DFT results

Crystal	Symmetry	Method	Remark	Calculated band gap [eV]
RbPdAsS4	I4/mcm	r2SCAN+rVV10	-	1.62
MgZr4Au5	P4/mmm	r2SCAN	-	0.00
KH7C3O3	C2/m	HSE06	-	5.52
ordered Sc7Hf0.5Zr0.5	Amm2	r2SCAN	-	0.00
PbErCuS3	Cmcm	r2SCAN	4f levels left out	1.77
BaRh2Ge2	P21/c	HSE06	-	0.00
BaPt(PO4)2	C2/m	HSE06	-	3.43
C18H17N3S2	P2_1	HSE06	-	3.14
SrCaAl	C2/m	r2SCAN	-	0.00
C12H8CuI2N2O4	P2_1/c	HSE06	-	3.36
AlGe	Cm	HSE06	-	0.00
CoNiPt2	Pmmm	r2SCAN	-	0.00
Na3CeY2S6	C2/m	r2SCAN	-	0.80
LiAgSr2Br6	R3	r2SCAN+rVV10	-	3.70
ZnAlON	Pca21	HSE06	-	2.72
GdScV2O8	I-4m2	r2SCAN	-	3.14